First-principles data

ωB97M-V//r2SCAN+rVV10 predicts that the reaction Zr(acac)* + 3 F* → Zr vacancy + ZrF3(acac)(g) at a top Zr atom (originally bonded to 6 F) on β-ZrF4 (100) surface (1.54 nm² cell) (remark: not checked against measurements) has an E_des of the etch product of 4.38 eV.

r2SCAN+rVV10 predicts that Mg-substituted polar orthorhombic Hf0.5Zr0.5O2 with Mg on 3.12% of cation sites and 1.56% of the O sites vacant to compensate it ((111) film at +2% biaxial strain, one quasi-random Zr16Hf15MgO63 cell, uniform polarization reversal with the polar and spacer layers swapping roles) (remark: not checked against measurements; another path to the same state is lower) has a ferroelectric switching energy barrier of 68.6 meV per formula unit.

HISS predicts that a substitutional As impurity at the N site in beta-Si3N4 (No. 176) (on the N site with 3 Si neighbours at a mean 1.74 Å, net spin 1 μB at charge -1 and 0 μB at charge -2, in a metastable form at charge -2) (remark: one charge is never the lowest (negative U); this method missed its lab check) has a transition level ε(-2/-1) measured from the VBM of 5.82 eV and a transition level ε(-2/-1) measured down from the CBM of 0.80 eV.

GGA-PBEsol gives randomly distributed substitutional H on N sites in TaN (No. 187) (5.9 per 100 lattice sites, or 12% of the N sites) a density of 15.1 g/cm³ and a volume change relative to the perfect crystal with the same number of lattice sites (uncertainty at least 0.5 percentage points) of 0.2 %.

LC-ωPBE-D3(BJ)/SMD//B3LYP-D4 with no outer waters gives the aqueous conversion of [Hf(SO3)(OH)2(H2O)3] (pentagonal bipyramidal, singlet, ligand bound by 2 O) to [Hf(HSO3)(OH)3(H2O)2] (octahedral, singlet, ligand bound by 1 O, protonated at O) (balanced by liquid water; ligand, in any protonation state: sulfite) (remark: not checked against measurements) a standard Gibbs energy change at 25 °C of -3.4 kJ/mol.

HSE gives a substitutional Cr impurity at the In site in cubic In2O3 (on the In site with 6 O neighbours at a mean 2.19 Å, net spin 2 μB at charge +1 and 3 μB at charge 0, in a metastable form at charge 0) a transition level ε(0/+1) measured from the VBM of 1.52 eV and a donor ionization energy (0/+1) of 1.09 eV.

HSE06 on r2SCAN geometries predicts that a Ga atom (bonded to 4 O; 3.44 Å from the defect) at an O vacancy holding two H (charge 0; as two H on metals; the missing O was bonded to 3 In and 1 Ga; nearest metals In at 2.2 Å, In at 2.2 Å, In at 2.2 Å, Ga at 2.3 Å and In at 3.1 Å) in amorphous 4:1:1 indium-gallium-zinc oxide (remark: such values missed their lab check; a learned potential made the glass; the sign means little, as η is near 1) has a C_Q (e²qQ/h) of ⁷¹Ga of 18.3 MHz.

one-shot HSE06 on r2SCAN+rVV10 orbitals and geometries predicts that a freestanding (110)-oriented cubic fluorite CeO2 (Fm-3m) film 8 cation layers thick (with 1 × (O replaced by 2 Cl) on each face per 42 Å² cell) (remark: this method missed its lab check; the k-mesh can miss a band edge) has an ionization energy from the bulk VBM averaged over both surfaces of 9.19 eV.

ωB97M-V//ωB97X-D3(BJ) predicts that the gas-phase dissociation AsBr3 → AsBr2 + Br (remark: not checked against measurements) has a bond strength (BDE, 0 K) of 2.44 eV.

LAK on r2SCAN geometries gives an O atom (bonded to 2 In and 1 Ga; 3.82 Å from the defect) at an O vacancy holding two H (charge +2; as one H on metal and a hydroxyl; the missing O was bonded to 3 In; nearest metals In at 2.0 Å, In at 2.1 Å, In at 2.3 Å, Zn at 3.1 Å and In at 3.2 Å) in amorphous InGaZnO4 (a-InGaZnO4) (remark: such values missed their lab check; a learned potential made the glass) a C_Q (e²qQ/h) of ¹⁷O of 4.83 MHz.

LDA gives a single GeSe sheet adopting the SnS crystal structure (at -2% strain along the zigzag axis with the other axis held, uniform polarization reversal at fixed lattice) (remark: not checked against measurements) an activation barrier for polarization switching of 24.99 meV per 4-atom cell.

r2SCAN on HSE06 geometries predicts that the vacancy–C complex (v_O–C_O) in m-ZrO2 (charge -1, spin 1/2, on the O site with 4 Zr at a mean 2.21 Å and the O site with 3 Zr at a mean 2.09 Å, about C1 symmetry, nucleus: C with 4 Zr at 2.10 to 2.19 Å, part of the defect, 4.38 Å from the atom with the most spin) (remark: in a test radical the isotropic part was over 25% off the all-electron value) has a ¹³C isotropic hyperfine parameter a_iso of 2.96 MHz and a ¹³C anisotropic hyperfine parameter b (A∥ = a + 2b) of 3.41 MHz.

rev-vdW-DF2//r2SCAN+rVV10 gives the etch step (*Si)SiF3 + HF(g) + NH3(g) → *SiH + NH3(g) + SiF4(g) (HF breaking the last Si-Si back bond, with NH3 as the proton's relay; once the site has reacted with 2 HF) on Si(100)-(2×1) slab fully H-capped at the dimers, one H per dimer atom (1.18 nm² cell) (remark: not checked against measurements) a co-adsorption energy of both molecules before reaction (negative if bound) of -0.92 eV, an energy of the separated products relative to the separated reactants of -1.37 eV, an energy of the adsorbed product state with respect to the separated reactants of -1.78 eV and a desorption energy (E_des) of both product molecules of 0.40 eV.

ωB97X-D3(BJ) predicts that gaseous Ge(OAc)2⁻ (doublet, rearranged, anion of: bis(acetato)germanium) has a shortest d(Ge–O) of 1.931 Å.

r²SCAN predicts that a Zn atom (bonded to 4 O and 1 H; to 5 O without the defect; 1.92 Å from the defect) at interstitial H (charge -1; as H on metal; nearest metals Zn at 1.7 Å, Zn at 1.9 Å, In at 2.5 Å, Zn at 2.6 Å and Zn at 2.7 Å) in amorphous indium zinc oxide with an atomic In:Zn ratio of 1:5 (remark: such values missed their lab check; a learned potential made the glass; usually not the lowest form at this charge) has a C_Q(⁶⁷Zn) of 20.4 MHz and a η (EFG) of 0.58.

PBE0-D3(BJ)//ωB97X-D3(BJ) predicts that the dissociative attachment process e + RuOF3 → F + RuOF2⁻ in the gas phase (remark: not checked against measurements) has a thermodynamic threshold energy at 0 K of 0.50 eV.